First-principles data

At the ωB97M-V/C-PCM//B3LYP-D4 level, the aqueous cleavage of the Si-O bond of SiF3-OB(OH)2 (a cluster model of borosilicate glass) by F⁻ (3 further explicit waters, etchant at 1 mol/L, associative path) (remark: this method missed its lab check) shows a TS4 Gibbs energy ΔG referenced to the separate reactants at 25 °C (Si–O bond rupture) of -28.8 kJ/mol and a ΔG of the product complex vs. separated reactants (25 °C) of -50.5 kJ/mol.
At the r2SCAN with HSE06 band edges + a polaron self-interaction correction level, yttrium substituting for silicon in hafnon (HfO<sub>4</sub>Si) (remark: such peaks were too low in GaN; this method missed its lab check on levels) shows a peak emission energy E<sub>em</sub> for electron capture at charge 0 (if radiative) of 3.59 eV.
At the TASK level, one Al atom replacing In in the vicinity of the bixbyite-type In<sub>2</sub>O<sub>3</sub>(001)/amorphous Al<sub>2</sub>O<sub>3</sub> interface (in bixbyite In<sub>2</sub>O<sub>3</sub>, 6.6 Å from interface 1) (remark: one site in one model; one charge is only metastable; the same calculation in HSE06 missed its lab check) shows an ε(+1/0) relative to the valence band maximum of bixbyite In<sub>2</sub>O<sub>3</sub> of -0.09 eV.
According to rev-vdW-DF2, cyclo[C(CC)CHCHCCHCH] adsorbed on Ru(10-11) has a shortest C–Ru bond length between adsorbate and surface of 2.04 angstrom and a longest C–C bond in the adsorbed species of 1.48 angstrom.